Formula & Case & Method & Remark & d(O–H) [Å] & d(O–Si) [Å] & O–Ni bond length to the adsorbate [Å] & H···O distance as donor D in D–H···O [Å] \\
\hline
hydroxylated α-cristobalite SiO$_{2}$(101) (single silanols, 4.9 OH/nm²) & surface O atom (bonded to H and Si, and to Ni of the adsorbate; donating an H bond to O; 0.3 Å below the adsorbate-free surface's top heavy atom) beside the adsorbed product of the step O-Ni(C5H5)* + HCOOH → O-Ni(O2CH)* + CpH (earlier: NiCp2 binds at O-H and loses Cp as CpH), surface coverage 0.61 nm⁻² & r2SCAN+rVV10 & the product may have lower forms & 0.98 & 1.67 & 2.07 & 2.08 \\